DFT results

DFT (PBE) run on calcium fluoride in #225 finished: mean electronic relative permittivity = 2.284, long-wavelength refractive index (mean over directions) = 1.511, birefringence (extraordinary less ordinary index) = 0.000 [lab value: electronic permittivity = 2.06 (fluorite, at optical frequencies), refractive index = 1.43 (fluorite, at 1000 nm); CaF2 (Fm-3m): size of the birefringence = 0.0025 (evaporated film, from columnar microstructure, optic axis normal to film)]
DFT (PBEsol) run on cubic Cs3Sb in Fm-3m, +1.2% uniaxial strain along [110] (remark: doubtful) finished: mean electronic relative permittivity = 8.142, long-wavelength refractive index (mean over directions) = 2.853 [lab value: unstrained Cs3Sb (phase not stated): refractive index = 2.96 (at 532 nm)]
DFT (PBE) run on HgZn3S4 in P3m1, -0.75% biaxial strain in the (0001) plane (remark: doubtful) finished: mean electronic relative permittivity = 6.885, long-wavelength refractive index (mean over directions) = 2.624
r2SCAN+D3(BJ)-ATM run on ordered Hf0.25Ti0.75O2 in #21 finished: mean electronic relative permittivity = 5.426, long-wavelength refractive index (mean over directions) = 2.329